Computed values

At the RPBE-D3//r2SCAN+rVV10 level, MoCl<sub>5</sub> adsorbed at the bare (110) facet of GaAs (associative (non-dissociative) adsorption at 0.74 nm⁻²) (remark: the same calculation in r2SCAN+rVV10 missed its lab check; partly dissociated, with a bond stretched by over 18%) shows a ΔE<sub>ads</sub> (negative means binding) of -1.68 eV.
At the RPBE//rev-vdW-DF2 level, SiF2 adsorbed on Ir(100) (remark: the same calculation in rev-vdW-DF2 missed its lab check) shows a binding energy to the surface (negative if bound) of -2.86 eV and a reaction energy to form it from the gases HF, SiH<sub>4</sub> and H<sub>2</sub> of -3.75 eV.
According to RPBE//rev-vdW-DF2, Si<sub>2</sub>H<sub>6</sub> adsorbed at Ru(10-15) with 2.4 nm⁻² of pre-adsorbed Me-amd (1.69 nm² cell, Me-amd: N,N'-dimethylacetamidinate) (remark: the same calculation in rev-vdW-DF2 missed its lab check on clean surfaces; an adsorbate has partly split; an adsorbed state may be short-lived; it may split as it lands) has a binding energy to the surface (negative if bound) of -1.53 eV.
At the RPBE-D3//r2SCAN+rVV10 level, clean amorphous Al<sub>2</sub>O<sub>3</sub> with adsorbed SiH<sub>2</sub>Cl<sub>2</sub> (associative (non-dissociative) adsorption at 0.90 nm⁻²) (remark: not checked against measurements; one small patch, and a learned potential made the glass; at best metastable, as a reacted form is lower in r2SCAN+rVV10) shows a ΔE<sub>ads</sub> (negative means binding) of -0.56 eV.
At the rev-vdW-DF2 level, RuO<sub>2</sub> adsorbed on RuAl(110) exposing both Al and Ru atoms (remark: this method missed its lab check) shows a binding energy to the surface (negative if bound) of -5.28 eV and a formation energy (reference species: Ru(s), H<sub>2</sub>O(g), H<sub>2</sub>(g)) of 0.75 eV.
At the optB88-vdW//rev-vdW-DF2 level, cyclo[C(CH<sub>3</sub>)(SiI<sub>3</sub>)CHCHCHCH] adsorbate on Si-terminated ZrSi<sub>2</sub>(021), Miller indices for c < a < b (remark: the same calculation in rev-vdW-DF2 missed its lab check) shows a binding energy to the surface (negative if bound) of -1.31 eV and a formation energy (gas-phase reference states: CH<sub>4</sub>, SiH<sub>4</sub>, HI, H<sub>2</sub>) of 2.97 eV.
At the r2SCAN+rVV10//rev-vdW-DF2 level, chd adsorbed on Rh(111) precovered with 3.0 PF3 per nm² (1.01 nm² cell, chd: 1,3-cyclohexadiene) (remark: the same calculation in rev-vdW-DF2 missed its lab check on clean surfaces; the slab's lower magnetic state isn't used) shows a binding energy to the surface (negative if bound) of -2.73 eV and an adsorption energy relative to that on the clean surface (positive = destabilized) of 0.08 eV.
According to HSE06-D3//r2SCAN+rVV10, MoO<sub>2</sub>Cl<sub>2</sub> adsorbed on GaN(0001) with 3/4 ML F (three F per four top Ga atoms) (associative (non-dissociative) adsorption at 0.95 nm⁻²) (remark: not checked against measurements; the slab has an unscreened polarization field; a bond of the surface opens) has a ΔE<sub>ads</sub> (negative means binding) of -2.23 eV.
At the r2SCAN+rVV10//rev-vdW-DF2 level, Co(CO)<sub>4</sub> on Al/Co-terminated CoAl(110) with 2.2 preadsorbed CH<sub>3</sub>CH(CH<sub>2</sub>)CH<sub>3</sub> per nm² (slab cell with a surface area of 0.91 nm²) (remark: the same calculation in rev-vdW-DF2 missed its lab check on clean surfaces; it may split as it lands; the slab's lower magnetic state isn't used) shows a binding energy to the surface (negative if bound) of -4.38 eV.
At the optB88-vdW//rev-vdW-DF2 level, SiH<sub>3</sub>N(CH<sub>3</sub>)<sub>2</sub> on the Ni/Si-terminated (111) facet of NiSi after preadsorption of 1.9 Cp rings per nm² (slab cell with a surface area of 1.54 nm²) (remark: the same calculation in rev-vdW-DF2 missed its lab check on clean surfaces; an adsorbed state may be short-lived) shows a binding energy to the surface (negative if bound) of -0.90 eV.
At the r2SCAN+rVV10//rev-vdW-DF2 level, adsorbed Al(C<sub>2</sub>H<sub>5</sub>)<sub>3</sub> on a NiAl(110) surface terminated by aluminum and nickel and already carrying 2.4 acetylacetonate ligands per square nanometer (1.64 nm² cell, acac: acetylacetonate) (remark: the same calculation in rev-vdW-DF2 missed its lab check on clean surfaces) shows a binding energy to the surface (negative if bound) of -1.12 eV.
At the HSE06-D3//r2SCAN+rVV10 level, SiMe3(NMe2) adsorbed on fluorinated anatase TiO2(001), with 4.7 terminal F per nm² (associative (non-dissociative) adsorption at 0.78 nm⁻²) (remark: not checked against measurements; the real surface's reconstruction is left out) shows a ΔE<sub>ads</sub> (negative means binding) of -1.26 eV.